First-principles data

GGA-PBEsol predicts that Sn3SbO4F3 (R3) has a conduction-band effective mass of 1.59 mₑ.
r2SCAN+SOC predicts that Sc3InY2N6 (P3m1) has a conduction-band effective mass of 0.37 mₑ.
GGA-PBEsol gives BeAg2TiO4 (I-42m) a conduction-band effective mass of 0.46 mₑ.
GGA-PBEsol predicts that Sc2InAlN4 (Cm) has a conduction-band effective mass of 0.53 mₑ.
HSE predicts that Al6P2As3Sb (P-4m2) (remark: doubtful) has a conduction-band effective mass of 0.32 mₑ.
AM05 gives Sr2Ca4TeSe5 (C2) (remark: doubtful) a conduction-band effective mass of 0.38 mₑ.
r²SCAN predicts that Cs2Be2PAs (P-6m2) has a conduction-band effective mass of 0.34 mₑ.
HISS predicts that AgRhS2 (R-3m) has a conduction-band effective mass of 0.34 mₑ.
LDA predicts that MgBeGe2P4 (I-4) has a conduction-band effective mass of 0.24 mₑ.
r2SCAN+rVV10 predicts that Ge2Sn2S3Te (Amm2) has a conduction-band effective mass of 0.29 mₑ.
r²SCAN gives Ti2N2S (I4/mmm) (remark: doubtful) a conduction-band effective mass of 0.25 mₑ.
GGA-PBEsol predicts that Cs2AuCl (R3m) has a conduction-band effective mass of 0.42 mₑ.
r²SCAN predicts that SnPbHf2O6 (R3m) has a conduction-band effective mass of 0.38 mₑ.
HISS gives Au2CdSiS4 (I-42m) a conduction-band effective mass of 0.19 mₑ.
r2SCAN+rVV10 gives Hf2N2Se (P6_3/mmc) a conduction-band effective mass of 0.43 mₑ.
r2SCAN+rVV10 predicts that Sc2InAl3N6 (P3m1) has a conduction-band effective mass of 0.56 mₑ.
r2SCAN+D3(BJ) gives NaLiCdO2 (C2/m) a conduction-band effective mass of 0.36 mₑ.
GAM gives KAlSi (P-6m2) a conduction-band effective mass of 0.34 mₑ.
HSE06+D3(BJ) predicts that Hf2H4Se3S (Cm) (remark: doubtful) has a conduction-band effective mass of 0.49 mₑ.
GGA-PBEsol predicts that Cs3Tl2InO6 (C2/m) has a conduction-band effective mass of 0.29 mₑ.
mTASK gives BaSrZnB2O6 (Cm) a conduction-band effective mass of 0.52 mₑ.
GGA-PBEsol predicts that Al4P3As (P-4m2) has a conduction-band effective mass of 0.30 mₑ.
GGA-PBEsol gives KAg2AsCl6 (R-3) a conduction-band effective mass of 0.94 mₑ.
BEEF-vdW predicts that Sb2Se2BrCl (Cm) has a conduction-band effective mass of 0.34 mₑ.
LDA predicts that NaInTe2 (C2) has a conduction-band effective mass of 0.09 mₑ.
SCAN+rVV10 predicts that TaTe2H (R3m) has a conduction-band effective mass of 0.41 mₑ.
BEEF-vdW gives HfTi2Pt4As4 (I-42m) a conduction-band effective mass of 0.38 mₑ.
r²SCAN predicts that Mg2ThS4 (Cmmm) (remark: doubtful) has a conduction-band effective mass of 0.36 mₑ.
GGA-PBEsol predicts that Rb2Zn2OSe2 (C2/m) has a conduction-band effective mass of 0.21 mₑ.
GGA-PBEsol predicts that CsRbThSnS4 (P2/m) has a conduction-band effective mass of 0.70 mₑ.
GGA-PBEsol gives Mg2WO5 (Cmcm) a conduction-band effective mass of 1.29 mₑ.
GGA-PBEsol predicts that CdAlSiN3 (P2_1) has a conduction-band effective mass of 0.34 mₑ.